First-principles data

aqueous [Zn(HS)(H2O)4]⁺, distorted trigonal bipyramidal, singlet; ligand, in any protonation state: sulfide
functional: ωB97M-V/SMD//B3LYP-D4 with no outer waters
E_HOMO: -8.837 eV
E(LUMO) (may correspond to a diffuse state): 0.459 eV
solvation free energy (continuum model): -382.2 kJ mol⁻¹
dipole moment μ about the centre of mass: 14.30 D